Simulation summary

At the DFT-r2SCAN level, cubic Rb2SeF6 [#225] shows a volume of 17.7 Å³/atom.
At the DFT-HSE06 level, orthorhombic PbLaKSeTe2 [#63] (keeping the PbLaAgSeTe2 lattice) shows a theoretical band gap of 0.97 eV.
According to DFT-r2SCAN, LaYO4 [P1] (+4.5% biaxial strain in the (010) plane, other dimensions held) has an energy relative to the unstrained cell of 39.42 meV/atom and a mean in-plane stress, positive in tension of 8.819 GPa.
According to vdW-DF3-opt2, Ni2SnSb [P-6m2] (+2.4% biaxial strain in the (0001) plane) has a density of states within about 0.2 eV of the Fermi level of 0.511 states/eV per atom, a mean Fermi velocity of 6.468 10⁵ m/s, an energy relative to the unstrained cell of 10.90 meV/atom and a mean in-plane stress, positive in tension of 4.540 GPa.
At the DFT-PBEsol level, trigonal Al3P2As [#156] (remark: without LO-TO splitting) shows a highest zone-center phonon of 434 cm-1.
According to DFT-r2SCAN, SrCaSc4O8 [F-43m] (+1.5% biaxial strain in the (110) plane) has a lowest optical phonon at the zone centre (negative if imaginary) of 150.1 cm⁻¹.
According to DFT (LDA), tetragonal CoAuP [#129] has a volume of 13.2 Å³/atom.
According to optB88-vdW, Ba2SrZn [P4/mmm] (remark: doubtful: it includes the strain energy of another functional's geometry) has a formation energy of -0.03 eV/atom.
At the DFT-r2SCAN level, monoclinic ScTeSe [#8] (remark: without LO-TO splitting) shows a highest zone-center phonon of 246 cm-1.
At the DFT-HSE06 level, tetragonal SnTiGe2Te2 [#99] (uniaxial strain ε = +2.4% along [001]) shows a volume of 22.5 Å³/atom.
At the vdW-DF3-opt1 level, K2CaCdBiSb [I212121] shows a theoretical smallest direct gap of 0.495 eV.
According to LC-ωPBE, Ga4PAs2Sb [I-4] has a volume of 22.3 Å³/atom.
At the PET-MAD-S 1.6 (machine-learned potential) level, tetragonal Sn2PbSi5 [#111] (remark: without LO-TO splitting) shows a highest zone-center phonon of 423 cm-1.
At the DFT-HSE06 level, orthorhombic VRh [#65] (under biaxial strain of +3% in the (100) plane) (remark: without LO-TO splitting) shows a highest zone-center phonon of 357 cm-1.
According to DFT-HSE06, triclinic In2AlGaS6 [#1] (remark: doubtful: it includes the strain energy of another functional's geometry) has a formation energy of -0.80 eV/atom.
According to DFT-PBEsol, trigonal SrGeTeO6 [#149] has a lowest optical phonon at the zone centre (negative if imaginary) of 123.9 cm⁻¹, a mean lattice thermal conductivity at 300 K of 8.445 W/(m K), a lattice thermal conductivity across the c axis at 300 K of 10.30 W/(m K), a lattice thermal conductivity along the c axis at 300 K of 4.726 W/(m K) and a mean lattice thermal conductivity at 300 K with a single isotope of each element of 8.579 W/(m K).